Computed values

We ran DD-PBE0 on HSE06 geometries on substitutional Ta on the Ga site (TaGa) in cubic GaAs (charge 0, spin 1, about Td symmetry, nucleus: As with 3 Ga at 2.46 Å and 1 Ta at 2.52 Å, 2.52 Å from the atom with the most spin, mean of 4 alike) and found that its arsenic-75 quadrupolar coupling constant C<sub>Q</sub> is -87.3 MHz and its N↑ − N↓ in the atom's Voronoi cell is 0.032 electrons.